| compound | symmetry | case | functional | remark | result |
|---|---|---|---|---|---|
| Mg<sub>4</sub>NiCu | P4/mcc | - | DFT (LDA) | - | electronic density of states near the Fermi level (within about 0.4 eV) 0.395 states/eV per atom |
| HfTi2Ru6Fe3C3 | C2/m | - | DFT (PBEsol) | - | mean atomic volume 12.0 Å³ per atom |
| stannite-type Cu2HgSnTe4 | - | Rh(Sn) defect, 1/4 substitution | DFT (r2SCAN) | - | substitution energy 0.80 eV |
| LaFe<sub>3</sub>Ge<sub>2</sub> | P6<sub>3</sub>/mmc | Ga<sub>Ge</sub> center, 1 out of 12 | DFT (r2SCAN) | - | electronic density of states near the Fermi level (within about 0.4 eV) 0.637 states/eV per atom; near-E<sub>F</sub> spin polarization -28.15 %; total spin magnetic moment of the cell 42.54 Bohr magnetons; maximum local spin moment 2.851 Bohr magnetons |
| HfTa<sub>2</sub>MoC<sub>3</sub> | R3m | (11-20)-oriented surface, film thickness 4.7 Å | r2SCAN+SOC | - | electronic density of states near the Fermi level (within about 0.2 eV) 0.484 states/eV per atom |
| Sn<sub>7</sub>GeSi<sub>6</sub>C<sub>2</sub> | Pm | - | SG4 | - | computed bandgap 0.00 eV |
| RuIrCu<sub>2</sub>Al<sub>8</sub> | C222 | Cu<sub>Al</sub><sup>0</sup> center (next to 11 Al, 2 Cu and 2 Ru), 36 atoms per supercell | HISS | - | electronic density of states near the Fermi level (within about 0.4 eV) 0.275 states/eV per atom |
| V3Mo2Rh | P4/mmm | - | HSE12 | - | electronic density of states near the Fermi level (within about 0.2 eV) 0.379 states/eV per atom |
| MoNi<sub>2</sub>Si<sub>3</sub> | R3m | - | DFT (PBEsol) | - | electronic density of states near the Fermi level (within about 0.4 eV) 0.473 states/eV per atom |
| Al<sub>4</sub>P<sub>2</sub>AsSb | P3m1 | (11-20)-oriented surface, film thickness 10.0 Å | DFT (PBEsol) | - | E<sub>vac</sub> − E<sub>CBM</sub> 4.02 eV |
| CsAlTe2 | I4/mcm | (101) surface, 13.9 Å film | vdW-DF3-opt2 | - | E<sub>vac</sub> − E<sub>VBM</sub> 4.67 eV |
| MoIr | P4/mmm | (110)-oriented surface, film thickness 7.7 Å | hybrid DFT (HSE06) | - | E<sub>vac</sub> − E<sub>F</sub> 4.71 eV |
| In3Ga3As4Sb2 | Pmm2 | neutral Sb-on-Ga antisite (site 3 of 3), 24-atom cell, from the pure elements | DFT (r2SCAN) | - | energy of formation 2.00 eV |
| HfZrSe3Te | C2/m | sheet, 1 layer | r2SCAN+D3(BJ) | - | enthalpy of formation -1.32 eV per atom |
| Al5P3As2 | C2 | neutral As vacancy, 30-atom cell | GW (G0W0 from r2SCAN) | - | computed maximum bandgap in the neighbourhood of the Fermi energy 0.919 eV; computed ε(lowest unoccupied) − ε(highest occupied) 0.685 eV |
| HfNbPt<sub>14</sub> | Cmmm | - | GFN1-xTB (tight binding) | doubtful: it includes the strain energy of another functional's geometry | ΔE<sub>mix</sub> vs. I4/mmm HfPt<sub>7</sub> and I4/mmm NbPt<sub>7</sub> -60.69 meV atom⁻¹ |
| Pd<sub>6</sub>CuAl<sub>2</sub> | Fmmm | (001)-oriented surface, film thickness 12.1 Å | DFT (r2SCAN) | - | mean nearest-neighbor separation 2.533 Å; film thickness measured between the outermost atomic centers 10.12 Å; smallest interatomic separation 2.523 Å |
| CaMg<sub>8</sub>Rh<sub>4</sub> | C2/m | B<sub>i</sub><sup>0</sup> center, 26 atoms per supercell | r2SCAN+D3(BJ) | - | electronic density of states near the Fermi level (within about 0.4 eV) 0.421 states/eV per atom |
| Hf2CBi | P63/mmc | (11-20) surface, 8.5 Å film | hybrid DFT (HSE06) | - | E<sub>vac</sub> − E<sub>F</sub> 4.13 eV |
| MgIn<sub>2</sub>GeN<sub>4</sub> | I-42m | Sb<sub>Mg</sub> center, 1 out of 4 | DFT (r2SCAN) | - | a 4.917 Å; unit-cell edge length c 9.285 Å; mean dopant-site bond length (CN = 4) 2.295 Å; relative change in mean atomic volume 3.166 % |
| Nb<sub>3</sub>MoS<sub>7</sub>Se | R3m | - | HLE17 | - | electronic density of states near the Fermi level (within about 0.4 eV) 0.583 states/eV per atom |
| Ba<sub>2</sub>IrCuS<sub>4</sub>O<sub>2</sub> | C2/m | - | DFT (PBEsol) | doubtful | electronic density of states near the Fermi level (within about 0.4 eV) 0.684 states/eV per atom |
| GeSi<sub>7</sub> | P-4m2 | P<sub>Si</sub> center (site 3 of 8), 7.14% P-doped | DFT (r2SCAN) | - | computed ε(lowest unoccupied) − ε(highest occupied) 0.000 eV |
| B2 CoFe | Pm-3m | As<sub>Fe</sub> center, 1 out of 16 | DFT (r2SCAN) | - | a 2.843 Å; mean dopant-site bond length (CN = 8) 2.481 Å; relative change in mean atomic volume 0.535 % |